Calculated properties

Within r2SCAN meta-GGA, the (0001) surface plane of hexagonal Na3Bi (P63/mmc) (d_slab = 8.4 Å) is found to have a vacuum work function of 3.90 eV.
The (11-20) surface plane of hexagonal TiNbAlC (P63mc) (d_slab = 4.6 Å) was studied in DFT (PBE), where its vacuum work function equals 3.72 eV.
Within r²SCAN+SOC, the (010) surface plane of orthorhombic ZrTiSi2 (Pmn21) (d_slab = 13.4 Å) is found to have a vacuum work function of 2.50 eV.
The (001) surface plane of rocksalt HfN (d_slab = 9.1 Å) was studied in DFT (PBE), where its vacuum work function equals 2.30 eV. Measurements on HfN (Fm-3m) find a work function of 3.7 eV.
Within rev-vdW-DF2, the (11-20) surface plane of trigonal Si3C2Sn (P3m1) (d_slab = 3.5 Å) is found to have a vacuum work function of 4.47 eV.
Within DFT (PBE), the (100) surface plane of orthorhombic VWN2 (Imm2) (d_slab = 5.7 Å) is found to have a vacuum work function of 4.44 eV.
The (110) surface plane of C11b WSi2 (d_slab = 4.5 Å) was studied in optB88-vdW, where its vacuum work function equals 4.58 eV. As measured, WSi2 (I4/mmm) has a work function of 4.7 eV (300 K).
Within r2SCAN meta-GGA, the (0001) surface plane of C40 MoSi2 (d_slab = 8.8 Å) is found to have a vacuum work function of 4.14 eV. In the lab, MoSi2 (I4/mmm) shows a work function of 4.73 eV.
The (10-10) surface plane of trigonal CoNi2Si6 (P-3m1) (d_slab = 9.8 Å) was studied in DFT (PBE), where its vacuum work function equals 4.76 eV.
Within DFT (PBE), the (110) surface of CoAl3 (P4/mmm) (3.9 Å film) is found to have a vacuum work function of 4.45 eV.
Within DFT (PBEsol), the (001) surface of Co2GeSi (P21) (4.6 Å film) is found to have a vacuum work function of 4.66 eV.
Within r2SCAN meta-GGA, a slab cut parallel to the (111) plane of Sc (thickness of about 8 Å, with substitution of the outermost Sc by Ti) is found to have a vacuum work function of 4.08 eV.